Formula	Symmetry	System	Theory	Remark	Result
alpha-aluminum	-	substitutional Ni	DFT-PBEsol	this method missed its lab check	Ω_rel -10.9 Å^3; slope of the defect formation energy versus biaxial strain in the (111) plane (tensile positive) 62 meV/%; strain coefficient of the formation energy for uniaxial stress along [100], tension positive 17 meV/%
platinum dialuminide	Fm-3m, No. 225	O diffusing interstitially, at the highest saddle for diffusion in three dimensions, O next to 3 Al and 1 Pt	DFT (r2SCAN)	rough, from a coarse k-mesh	Ω_rel 9.0 Å^3